We ran PET-MAD, anharmonic (SCPH), on a structure that the potential relaxed and DFT didn't on beta-GaAlO3 (temperature: 300) and found that its static frequency of the softest supercell mode at 300 K from SCPH with an MLIP is 64 cm-1, its static-limit frequency of the lowest-lying mode that doubles the unit cell, from SCPH at 300 K with a machine-learned force field is 80 cm-1, its SCPH anharmonicity score at 300 K computed with a machine-learned interatomic potential is 0.20, its MLIP-based SCPH lattice vibrational free energy at 300 K is 64.7 meV atom⁻¹ and its lowest temperature of dynamical stability from SCPH with an MLIP is 0.0 K.